Mo2O3 in R-3c, #167 was studied in r2SCAN+U+rVV10, where its maximum local magnetic moment equals 1.68 μB and its saturation magnetisation μ_0M_s equals 0.00 T.